Q: What does DFT-HSE06 give for monoclinic Sr2PtRuO6 [No. 12]?
A: The calculated Eg is 0.66 eV.